Calculations on RbLiCaBr₄ [P2₁/m] with r²SCAN+rVV10 yield a ⟨V_Bader⟩(Rb) of 29.5 Å3, a ⟨V_Bader⟩(Li) of 3.5 Å3, a ⟨V_Bader⟩(Ca) of 14.5 Å3 and a ⟨V_Bader⟩(Br) of 41.1 Å3.

With r2SCAN, we obtain for PdCrS₂ [P6₃/mmc] a ⟨V_Bader⟩(Pd) of 20.1 Å3, a ⟨V_Bader⟩(Cr) of 9.1 Å3 and a ⟨V_Bader⟩(S) of 18.1 Å3.

Calculations on Sr₄GeSi₃ [Pmm2] with r2SCAN yield a ⟨V_Bader⟩(Sr) of 21.4 Å3, a ⟨V_Bader⟩(Ge) of 35.0 Å3 and a ⟨V_Bader⟩(Si) of 34.3 Å3.

With r2SCAN, we obtain for Pd₄Pt₇In [P1̄] a ⟨V_Bader⟩(Pd) of 14.4 Å3, a ⟨V_Bader⟩(Pt) of 16.6 Å3 and a ⟨V_Bader⟩(In) of 12.6 Å3.

With r2SCAN, we obtain for LaAg₂In [Fm3̄m] a ⟨V_Bader⟩(La) of 21.8 Å3, a ⟨V_Bader⟩(Ag) of 23.4 Å3 and a ⟨V_Bader⟩(In) of 24.7 Å3.

Calculations on Mg₂MnN₂ [C2/m] with r2SCAN yield a ⟨V_Bader⟩(Mg) of 5.1 Å3, a ⟨V_Bader⟩(Mn) of 16.5 Å3 and a ⟨V_Bader⟩(N) of 16.2 Å3.

Calculations on MgCoP [P4/nmm] with r2SCAN yield a ⟨V_Bader⟩(Mg) of 5.8 Å3, a ⟨V_Bader⟩(Co) of 11.9 Å3 and a ⟨V_Bader⟩(P) of 23.7 Å3.

With r2SCAN, we obtain for Y2Mo3O12 [Pba2] a ⟨V_Bader⟩(Y) of 12.7 Å3, a ⟨V_Bader⟩(Mo) of 11.4 Å3 and a ⟨V_Bader⟩(O) of 17.5 Å3.

Calculations on Ca₂Zn₄Ge₃Si [P4̄m2] with r2SCAN yield a ⟨V_Bader⟩(Ca) of 14.3 Å3, a ⟨V_Bader⟩(Zn) of 16.2 Å3, a ⟨V_Bader⟩(Ge) of 24.2 Å3 and a ⟨V_Bader⟩(Si) of 21.8 Å3.

Calculations on Ca₂Rh₃Ir₂B₄ [Fmmm] with r2SCAN yield a ⟨V_Bader⟩(Ca) of 12.7 Å3, a ⟨V_Bader⟩(Rh) of 17.4 Å3, a ⟨V_Bader⟩(Ir) of 19.5 Å3 and a ⟨V_Bader⟩(B) of 8.6 Å3.

Calculations on NaBa₄Ru₃O₁₂ [P6₃mc] with r2SCAN yield a ⟨V_Bader⟩(Na) of 6.9 Å3, a ⟨V_Bader⟩(Ba) of 22.5 Å3, a ⟨V_Bader⟩(Ru) of 9.7 Å3 and a ⟨V_Bader⟩(O) of 12.9 Å3.

With r2SCAN, we obtain for Y₅Ga₂Ge [I4/mcm] a ⟨V_Bader⟩(Y) of 19.5 Å3, a ⟨V_Bader⟩(Ga) of 32.1 Å3 and a ⟨V_Bader⟩(Ge) of 39.3 Å3.

Calculations on RhPd14Sn [Amm2] with r2SCAN yield a ⟨V_Bader⟩(Rh) of 15.3 Å3, a ⟨V_Bader⟩(Pd) of 15.2 Å3 and a ⟨V_Bader⟩(Sn) of 14.6 Å3.

Calculations on NbVSi₄ [P2] with r2SCAN yield a ⟨V_Bader⟩(Nb) of 13.3 Å3, a ⟨V_Bader⟩(V) of 10.1 Å3 and a ⟨V_Bader⟩(Si) of 14.6 Å3.

With r2SCAN, we obtain for ScRuP [Pnma] a ⟨V_Bader⟩(Sc) of 10.2 Å3, a ⟨V_Bader⟩(Ru) of 17.9 Å3 and a ⟨V_Bader⟩(P) of 17.0 Å3.

Calculations on MgCu5Zn2 [P4/mmm] with r2SCAN yield a ⟨V_Bader⟩(Mg) of 5.3 Å3, a ⟨V_Bader⟩(Cu) of 13.9 Å3 and a ⟨V_Bader⟩(Zn) of 13.6 Å3.

Calculations on C11H12ClN [P21] with r²SCAN+rVV10 yield a ⟨V_Bader⟩(C) of 10.6 Å3, a ⟨V_Bader⟩(H) of 5.7 Å3, a ⟨V_Bader⟩(N) of 13.6 Å3 and a ⟨V_Bader⟩(Cl) of 35.5 Å3.

With r²SCAN+rVV10, we obtain for CuMn₅Te₈ [F4̄3m] a ⟨V_Bader⟩(Cu) of 17.2 Å3, a ⟨V_Bader⟩(Mn) of 13.6 Å3 and a ⟨V_Bader⟩(Te) of 35.8 Å3.

With r²SCAN+rVV10, we obtain for C9H15NO7S [P1] a ⟨V_Bader⟩(C) of 6.9 Å3, a ⟨V_Bader⟩(H) of 5.8 Å3, a ⟨V_Bader⟩(O) of 14.4 Å3, a ⟨V_Bader⟩(N) of 17.8 Å3 and a ⟨V_Bader⟩(S) of 4.0 Å3.

With r²SCAN+U+rVV10, we obtain for C14H18Co2N2O14 [P-1] a ⟨V_Bader⟩(N) of 12.8 Å3, a ⟨V_Bader⟩(H) of 3.2 Å3, a ⟨V_Bader⟩(Co) of 9.6 Å3, a ⟨V_Bader⟩(C) of 8.4 Å3 and a ⟨V_Bader⟩(O) of 16.6 Å3.

With r²SCAN+rVV10, we obtain for BaAgAmSe3 [Cmcm] a ⟨V_Bader⟩(Ag) of 20.3 Å3, a ⟨V_Bader⟩(Ba) of 27.1 Å3, a ⟨V_Bader⟩(Am) of 20.8 Å3 and a ⟨V_Bader⟩(Se) of 31.9 Å3.

Calculations on Ca₄As₂N [I4/mmm] with r2SCAN yield a ⟨V_Bader⟩(Ca) of 14.1 Å3, a ⟨V_Bader⟩(As) of 44.4 Å3 and a ⟨V_Bader⟩(N) of 17.6 Å3.

Calculations on Sr2Pd6P [C2/m] with r2SCAN yield a ⟨V_Bader⟩(Sr) of 16.7 Å3, a ⟨V_Bader⟩(Pd) of 19.7 Å3 and a ⟨V_Bader⟩(P) of 14.9 Å3.

Calculations on K₂CeAcTe₄ [P2/m] with r²SCAN+rVV10 yield a ⟨V_Bader⟩(K) of 22.8 Å3, a ⟨V_Bader⟩(Ce) of 23.4 Å3, a ⟨V_Bader⟩(Ac) of 27.4 Å3 and a ⟨V_Bader⟩(Te) of 54.4 Å3.

With r²SCAN+rVV10, we obtain for C₁₅H₁₁Cl₂NO₂ [P1̄] a ⟨V_Bader⟩(C) of 9.9 Å3, a ⟨V_Bader⟩(H) of 5.9 Å3, a ⟨V_Bader⟩(O) of 17.7 Å3, a ⟨V_Bader⟩(N) of 13.6 Å3 and a ⟨V_Bader⟩(Cl) of 28.8 Å3.

Calculations on Y₂Ir₃ZnSi₄ [P4̄m2] with r2SCAN yield a ⟨V_Bader⟩(Y) of 14.6 Å3, a ⟨V_Bader⟩(Ir) of 25.3 Å3, a ⟨V_Bader⟩(Zn) of 13.4 Å3 and a ⟨V_Bader⟩(Si) of 12.3 Å3.

Calculations on CaPuCl₆ [R3̄] with r²SCAN+U yield a ⟨V_Bader⟩(Ca) of 13.5 Å3, a ⟨V_Bader⟩(Pu) of 18.1 Å3 and a ⟨V_Bader⟩(Cl) of 33.3 Å3.

With r²SCAN+U, we obtain for Cu₂NiTeO₆ [I2₁2₁2₁] a ⟨V_Bader⟩(Cu) of 9.9 Å3, a ⟨V_Bader⟩(Ni) of 9.7 Å3, a ⟨V_Bader⟩(Te) of 8.7 Å3 and a ⟨V_Bader⟩(O) of 11.8 Å3.

Calculations on V₂Mn₄Ga₃ [P3̄m1] with r2SCAN yield a ⟨V_Bader⟩(V) of 12.2 Å3, a ⟨V_Bader⟩(Mn) of 13.5 Å3 and a ⟨V_Bader⟩(Ga) of 16.1 Å3.

With r2SCAN, we obtain for Bi₃O₄Br [Pnna] a ⟨V_Bader⟩(Bi) of 21.1 Å3, a ⟨V_Bader⟩(O) of 15.0 Å3 and a ⟨V_Bader⟩(Br) of 35.7 Å3.

With r²SCAN+rVV10, we obtain for Cs₂CeHo₂S₆ [C2/m] a ⟨V_Bader⟩(Cs) of 37.3 Å3, a ⟨V_Bader⟩(Ce) of 18.4 Å3, a ⟨V_Bader⟩(Ho) of 15.3 Å3 and a ⟨V_Bader⟩(S) of 33.2 Å3.

With r2SCAN, we obtain for YNi₂Sn [Pmma] a ⟨V_Bader⟩(Y) of 15.7 Å3, a ⟨V_Bader⟩(Ni) of 14.3 Å3 and a ⟨V_Bader⟩(Sn) of 27.1 Å3.